CuGaCr4S8 (F-43m) | DFT-r2SCAN | magnitude of the Ga quadrupole coupling constant 0.860 MHz | highest Ga NQR frequency 0.430 MHz | V_zz(Cr) -0.46 ×10²¹ V/m² | Cr-site field-gradient asymmetry parameter 0.30 | magnitude of the Cr quadrupole coupling constant 1.66 MHz | highest Cr NQR frequency 0.843 MHz
RuPdZnGa (Pmmm) | DFT-r2SCAN | magnitude of the Pd quadrupole coupling constant 80.6 MHz | highest Pd NQR frequency 22.0 MHz | V_zz(Zn) 3.26 ×10²¹ V/m² | Zn-site field-gradient asymmetry parameter 0.01 | magnitude of the Zn quadrupole coupling constant 9.60 MHz | highest Zn NQR frequency 2.88 MHz